Calculated properties

Crystal	Symmetry	Case	Functional	D(E) averaged from about 0.4 eV below to about 0.4 eV above E_F [states/eV per atom]
TiMo7N8	P-6m2	Sb_Mo (site 3 of 4), 14.3% Sb	HSEsol	0.254